Simulation summary

When Ca$_2$MgIn$_6$ (P$\bar{3}$m1, no. 164) is calculated with DFT (r2SCAN), the mean Bader basin volume (Ca) is 16.5 Å³, the mean Bader basin volume (Mg) is 8.0 Å³ and the mean Bader basin volume (In) is 32.8 Å³.
We ran DFT (r2SCAN) on Ca$_4$Zn$_2$Ga (R$\bar{3}$m, no. 166) and found that its mean Bader basin volume (Ca) is 17.6 Å³, its mean Bader basin volume (Zn) is 43.9 Å³ and its mean Bader basin volume (Ga) is 35.9 Å³.
We ran r2SCAN+rVV10 on NaSn$_3$P$_3$ (Pmc2$_1$, no. 26) and found that its mean Bader basin volume (Na) is 10.0 Å³, its mean Bader basin volume (Sn) is 26.8 Å³ and its mean Bader basin volume (P) is 31.3 Å³.
When Li$_2$Mg$_3$Pt$_2$Ga (P$\bar{4}$m2, no. 115) is calculated with DFT (r2SCAN), the mean Bader basin volume (Li) is 3.5 Å³, the mean Bader basin volume (Mg) is 6.4 Å³, the mean Bader basin volume (Pt) is 40.1 Å³ and the mean Bader basin volume (Ga) is 18.1 Å³.
When ZrNi$_{12}$Al$_3$ (P4/mmm, no. 123) is calculated with DFT (r2SCAN), the mean Bader basin volume (Zr) is 11.7 Å³, the mean Bader basin volume (Ni) is 13.0 Å³ and the mean Bader basin volume (Al) is 5.2 Å³.
We ran DFT (r2SCAN) on Sc$_3$Ni$_2$Zn (P4/mmm, no. 123) and found that its mean Bader basin volume (Sc) is 11.3 Å³, its mean Bader basin volume (Ni) is 21.3 Å³ and its mean Bader basin volume (Zn) is 22.8 Å³.
We ran r2SCAN+U on Li2NiO2 (P-3m1) and found that its mean Bader basin volume (Li) is 2.7 Å³, its mean Bader basin volume (Ni) is 9.1 Å³ and its mean Bader basin volume (O) is 13.6 Å³.
When calcium-ferrite-type CaGa$_2$O$_4$ (Pnma, no. 62) is calculated with DFT (r2SCAN), the mean Bader basin volume (Ca) is 10.6 Å³, the mean Bader basin volume (Ga) is 7.1 Å³ and the mean Bader basin volume (O) is 11.7 Å³.
We ran DFT (r2SCAN) on BaW2O4(PO4)2 (P21/c) and found that its mean Bader basin volume (Ba) is 24.3 Å³, its mean Bader basin volume (W) is 9.2 Å³, its mean Bader basin volume (P) is 2.7 Å³ and its mean Bader basin volume (O) is 15.0 Å³.
We ran DFT (r2SCAN) on TiPd6In5 (Cmmm) and found that its mean Bader basin volume (Ti) is 10.3 Å³, its mean Bader basin volume (Pd) is 18.8 Å³ and its mean Bader basin volume (In) is 16.5 Å³.
When Ca$_2$GdMoO$_6$ (P2$_1$/c, no. 14) is calculated with r2SCAN+U, the mean Bader basin volume (Ca) is 11.9 Å³, the mean Bader basin volume (Gd) is 14.2 Å³, the mean Bader basin volume (Mo) is 9.3 Å³ and the mean Bader basin volume (O) is 14.0 Å³.
When Rb$_3$Pr$_2$BiS$_6$ (C2/m, no. 12) is calculated with r2SCAN+rVV10, the mean Bader basin volume (Rb) is 27.9 Å³, the mean Bader basin volume (Pr) is 20.1 Å³, the mean Bader basin volume (Bi) is 22.5 Å³ and the mean Bader basin volume (S) is 33.9 Å³.
When CsSrBiBr$_6$ (P312, no. 149) is calculated with r2SCAN+rVV10, the mean Bader basin volume (Cs) is 40.7 Å³, the mean Bader basin volume (Sr) is 19.7 Å³, the mean Bader basin volume (Bi) is 22.1 Å³ and the mean Bader basin volume (Br) is 44.9 Å³.
When zircon-type EuAsO$_4$ is calculated with DFT (r2SCAN), the mean Bader basin volume (Eu) is 14.4 Å³, the mean Bader basin volume (As) is 7.7 Å³ and the mean Bader basin volume (O) is 15.1 Å³.
When Sr$_6$Bi$_3$As (P2$_1$/c, no. 14) is calculated with r2SCAN+rVV10, the mean Bader basin volume (Sr) is 24.3 Å³, the mean Bader basin volume (Bi) is 69.5 Å³ and the mean Bader basin volume (As) is 51.0 Å³.
We ran DFT (r2SCAN) on SrFeAl$_3$ (Pm$\bar{3}$m, no. 221) and found that its mean Bader basin volume (Sr) is 18.9 Å³, its mean Bader basin volume (Fe) is 35.8 Å³ and its mean Bader basin volume (Al) is 14.7 Å³.